First-principles data

hexagonal 4H-SiC(11-20), initially bare, with I adsorbed at 7.5 per nm², 1.07 nm^2 surface supercell by r2SCAN+rVV10 (remark: this method missed its lab check on level shifts) → shift of the vacuum level from the unmodified surface (against the potential deep in the slab) -0.22 eV
AlN(0001), with three F for every four top Al atoms, after adsorbing 6.0 HF per nm², 1.00 nm² cell by r2SCAN+rVV10 (remark: a rebuilt layer, which a real surface needn't reach; the polar slab has an unscreened field) → shift of the vacuum level from the unmodified surface (against the potential deep in the slab) -0.25 eV